Calculated properties

Formula & Symmetry & System & Theory & Remark & Result \\
\hline
amorphous In-Zn-O with In:Zn = 5:1 & - & O atom (neighbours In at 2.14 Å (which has 5 O), In at 2.14 Å (6 O), In at 2.23 Å (6 O), In at 2.30 Å (6 O)), defect-free, quenched sample 6 & LAK ΔSCF on r²SCAN geometries & not checked against measurements; a learned potential made the glass & O 1s BE shift vs. mean O BE of the defect-free film -0.09 eV \\
MgO & - & vacancy-Ti pair ($\mathrm{V_{Mg}}$–$\mathrm{Ti_{Mg}}$), charge +1, spin 1/2, about Cs symmetry, nucleus: O with 6 Mg at 2.08 to 2.14 Å, 2.93 Å from the atom with the most spin & r²SCAN on HSE06 geometries & HSE06, which gave the structure, may spread the hole too far & ¹⁷O NQCC -0.92 MHz; Voronoi spin population of the atom 0.044 electrons \\
amorphous phase of In-Ga-Zn-O with 2:1:2 cation stoichiometry & - & Ga atom (bonded to 4 O; to 5 O without the defect; 3.35 Å from the defect) at an O vacancy with one H 3.2 Å away (charge -1; as H on metal; the missing O was bonded to 1 In, 1 Ga and 2 Zn; the metals nearest to the vacant site are Ga at 1.5 Å, In at 1.9 Å, Zn at 2.2 Å, In at 3.0 Å and In at 3.6 Å) & r2SCAN & such values missed their lab check; a learned potential made the glass; metals trap two of the electrons, and in HSE06 such forms are almost never as stable as charge +1 & C_Q(⁷¹Ga) -20.4 MHz; EFG tensor asymmetry 0.43 \\
amorphous Ga2O3 & - & O atom (neighbours Ga at 1.85 Å (which has 4 O), Ga at 1.88 Å (3 O), Ga at 1.90 Å (5 O); 5.4 Å from the defect) at an O vacancy holding one H (charge 0; as H on metal; the missing O was bonded to 3 Ga; nearest metals Ga at 2.0 Å, Ga at 2.1 Å, Ga at 2.1 Å, Ga at 3.0 Å and Ga at 3.2 Å) & r2SCAN & a learned potential made the glass; this form is never the stable one in HSE06 & s-channel spin population in the atom's projector augmented-wave sphere 0.005 electrons; p-electron spin moment of the atom within its PAW sphere 0.049 electrons \\
a-As$_{2}$Se$_{3}$ & - & reaction As-Se + HF → As-F + H-Se of one molecule with one As-Se bond, lowest found in a search over such bonds & PBE0-D3(BJ) on r²SCAN+rVV10 geometries & the same calculation in r2SCAN+rVV10 missed its lab check on reaction energies; a learned potential made the glass & product-state energy with the free molecule plus empty glass as the zero of energy (negative = more stable) 0.13 eV \\
IrSi & Pnma & Li substituting for Ir & r2SCAN & - & partial charge on lithium from Bader analysis 0.84 e; magnetic moment on the Li atom 0 Bohr magnetons; V$_{rel}$ 0.5 Å3; minimum Li-Si distance 2.42 Å; minimum Li-Ir distance 2.70 Å \\
Si & - & Li-Pt pair ($\mathrm{Li_{i}}$–$\mathrm{Pt_{Si}}$), charge -1, spin 1, about Cs symmetry, nucleus: Si with 4 Si at 2.35 to 2.36 Å, 3.82 Å from the atom with the most spin, mean of 2 alike & DD-PBE0 on HSE06 geometries & the ground state is unsure; sensitive to the k-mesh; rough, as it's sensitive to the k-mesh; the isotropic part lacks core polarization & Si-29 contact hyperfine constant -14.1 MHz; A$_{dip}$(²⁹Si) (A∥ = A$_{iso}$ + 2A_dip) -1.50 MHz \\
Ta & P4$_{2}$/mnm & $\mathrm{Cr_{i}}$ diffusion & PBEsol on r²SCAN geometries & not checked against measurements & highest saddle-point energy along the Cr diffusion path relative to bulk Cr 3.66 eV \\
amorphous Ga-Zn-O with Ga:Zn = 2:1 & - & O atom (bonded to 3 Ga; 3.56 Å from the defect) at an O vacancy (charge 0; the missing O was bonded to 3 Ga; nearest metals Ga at 1.4 Å, Ga at 1.6 Å, Ga at 2.0 Å, Zn at 3.4 Å and Ga at 3.5 Å) & LAK on r²SCAN geometries & such values missed their lab check; a learned potential made the glass & C_Q (e²qQ/h) of ¹⁷O 3.39 MHz \\
bare monoclinic HfO2(-111) & - & one impact of a neutral 25 eV Kr atom, incident along the normal, on a line that passes 0.80 Å from O 1.2 Å below the top and 1.59 Å from Hf 1.2 Å below the top, slab at 0 K, depths below the host's highest atom, negative above it & r²SCAN molecular dynamics & one trajectory, not a mean & ΔPE at 48.9 fs 12.69 eV; ΔPE at 69.3 fs 14.43 eV; ΔPE at 138.4 fs 15.51 eV; ΔPE at 186.4 fs 12.19 eV; ΔPE at 234.4 fs 10.00 eV; ΔPE at 280.3 fs 8.42 eV \\
amorphous Ga-Zn-O with Ga:Zn = 1:2 & - & O atom (bonded to 4 Zn; 2.83 Å from the defect) at an O vacancy holding one H (charge -1; as H on metal; the missing O was bonded to 4 Zn; nearest metals Zn at 1.8 Å, Zn at 1.8 Å, Zn at 2.0 Å, Zn at 2.2 Å and Ga at 3.1 Å) & r2SCAN & not checked against measurements; a learned potential made the glass; it may ionize in a larger cell; metals trap two of the electrons, and in HSE06 such forms are almost never as stable as charge +1; without the cell's charged background, about 0.2 eV higher per unit of positive charge; with the core hole its sign may differ & O 1s BE shift (initial state only) vs. mean O BE of the defect-free film -0.02 eV; defect-induced initial-state shift in the O 1s binding energy of the same atom 0.08 eV \\
reaction Al(acac)Cl* → AlCl* + acac* on Al-terminated NiAl(100) & - & acac: acetylacetonate & rev-vdW-DF2 & the saddle has no imaginary mode on a rigid slab & transition-state Al–O bond length for the bond being broken 2.73 Å; net QTAIM charge on the adsorbate in the transition state -2.84 e; ZPE correction to the forward barrier 0.00 eV \\
TiN & Fm$\bar{3}$m & vacancy-mediated migration of Bi, on Ti's site, paired with a vacancy of Ti & optB86b-vdW on r²SCAN geometries & not checked against measurements; activation energies built on it missed their lab check & 3D migration barrier 3.61 eV; maximum saddle-point energy of the dopant-moving jumps, with the lowest dopant–vacancy pair as zero 2.23 eV \\
CoAl & Pm$\bar{3}$m & interstitial P, most stable site, P next to 4 Co and 4 Al & r2SCAN & run without spin, though r2SCAN would give the crystal moments & partial charge on phosphorus from Bader analysis -1.54 e; Bader atomic volume of phosphorus 15.4 Å3 \\
borophosphosilicate glass with three B and two P to 14 Si (modelled as Si28B6P4O75) & - & reaction P=O + H2 → P(H)-OH of one molecule with one P=O bond, at one 1.46 Å bond picked for a low transition state, with the attacked P bonded to O at 1.46, O at 1.56, O at 1.57 and O at 1.58 Å, and the double bond's O to 1 P & r²SCAN+rVV10 & barely checked against measurements; the glass is a bond-switching model; other bonds change too; probably about 0.2 eV too low, to judge by coupled cluster on molecules; the highest of 2 saddles & TS energy (relative to the isolated molecule and bare glass) 1.43 eV; E$_{a}$ (from the molecule's lowest state next to the bond) 1.23 eV \\
amorphous HfO2 on amorphous SiO2 & - & Hf atom (bonded to 6 O at 2.01 to 2.81 Å; 2.0 Å from the defect's centre; 4.8 Å into the amorphous HfO2 from the other interface) at an O vacancy (charge 0; 5.5 Å into the amorphous HfO2 from the interface) in a stack & PBEsol ΔSCF on HSE06 geometries & atoms' shifts narrowly missed their lab check; one small model of the interface; the frozen core made Hf's shifts 21% too large in test molecules & ΔBE (Hf 4f, same atom, with defect minus without) -0.61 eV; Hf 4f initial-state shift referenced to the same atom without the defect -0.12 eV; ΔE$_{B}$^final(Hf 4f), screening term only, vs. the same atom without the defect -0.49 eV \\
elementary step N$_{2}$O* → N$_{2}$* + O* on O-covered Ir(111) with 9.7 preadsorbed O atoms per nm² & - & 1.03 nm² cell & r²SCAN+rVV10//rev-vdW-DF2 & not checked against measurements; the search may have missed a lower arrangement of the layer & reaction energy relative to isolated adsorbed species, without coadsorbate interactions -1.25 eV \\
amorphous phase of In-Ga-Zn-O with 3:1:2 cation stoichiometry & - & O atom (bonded to 2 Ga and 2 Zn; 3.19 Å from the defect) at an O vacancy holding two H (charge 0; as two H on metals; the missing O was bonded to 2 In, 1 Ga and 1 Zn; nearest metals In at 2.0 Å, In at 2.2 Å, Ga at 2.3 Å, Zn at 2.8 Å and Ga at 3.3 Å) & r2SCAN & such values missed their lab check; a learned potential made the glass; includes a lasting rearrangement of the glass & C_Q (e²qQ/h) of ¹⁷O -3.96 MHz; EFG tensor asymmetry 0.77 \\
bare Co(0001) surface & - & ordered monolayer of the alkyne C20H38 (R-C≡CH → RCC* + ½ H2, R = octadecyl), 4.76 molecules per nm², 1 per cell & rev-vdW-DF2 & this kind of calculation missed its lab check; such tilts were far too large & polar angle of the tail axis measured from the substrate normal 33 deg \\
atomic Al adsorbed on Al-terminated Al3Ti(110) precovered with 10.7 C per nm² & - & 1.4 nm² cell & rev-vdW-DF2 & the surface itself rearranges; the layer rearranges into a lower form than its reference; the layer has a lower arrangement that the search missed; may include a further rebuilding of the surface & minimum Al-Al bond length between adsorbate and surface 2.63 Å; shortest adsorbate-to-substrate Al–Ti bond distance 3.15 Å \\
subsurface interstitial O under the Si-terminated Mo3Si(110) surface & - & the most weakly bound atom of an adsorbed layer of 10.3 O atoms/nm² (7 per cell), with the others left on the surface, most stable site 2.15 to 4.3 Å deep & rev-vdW-DF2 & this method missed its lab check on pure metals & ΔE relative to on-surface O 3.07 eV \\
crystalline Y$_{2}$O$_{3}$ & Ia-3 & etch reaction 1/2 Y2O3(s) + 3 Htfac(g) → Y(tfac)3(g) + 1.5 H2O(g) (tfac = trifluoroacetylacetonate) & RPBE//r²SCAN+rVV10 & only r2SCAN+rVV10 has a lab check's verdict & overall energy of reaction per atom etched -0.81 eV \\
orthorhombic Sb$_{2}$Se$_{3}$ & Pnma & interstitial B & r²SCAN+rVV10 with HSE06 band edges & a lower state may be missing & (3+/+) CTL above the VBM 0.52 eV; (3+/+) CTL below the CBM 0.90 eV; (+/-) CTL above the VBM 1.20 eV; (+/-) CTL below the CBM 0.22 eV \\
regular arsenic-arsenic bond near the interface of Al$_{2}$O$_{3}$ with the arsenic-terminated (001) face of In$_{0.5}$Ga$_{0.5}$As & - & 1.2 Å into the In0.5Ga0.5As from interface 2, the lower As-terminated (001) face of In0.5Ga0.5As against Al2O3, total charge 0, reaction: among the atoms of As-As + HF, a step that breaks As-H, As-As and Al-F and forms As-As, As-H, Al-O, Al-F, O-Al and Al-F & r2SCAN & one path at one site in one model; a more direct path may be much lower; not checked against measurements & energy barrier from the initial state to the transition state 1.21 eV; barrier height for the reverse reaction 2.15 eV \\